Simulation summary

- aluminium nitride (AlN) in P63mc, ordered alloy with Ga substituting for 1 of 2 Al atoms, wurtzite-type, uncharged AlGaN2 cell in space group P3m1 with full (0001) monolayers of Ga, [0001] tensile loading with all other stresses relaxed to zero: DFT-PBEsol true stress in tension at 1% strain 3.43 GPa, true stress in tension at 2.5% strain 8.61 GPa, true stress in tension at 5% strain 17.1 GPa, true stress in tension at 7.5% strain 24.7 GPa, true stress in tension at 10% strain 31.2 GPa, true stress in tension at 12.5% strain 35.7 GPa